Crystal	Symmetry	Theory	Remark	Excess enthalpy over a mechanical mixture of P422 HfZrTi2O8 and P422 HfZrGe2O8 [meV atom⁻¹]
HfZrTiGeO8	P222	r2SCAN+rVV10	doubtful: the cell and its end members may not have kept one structure	-16.09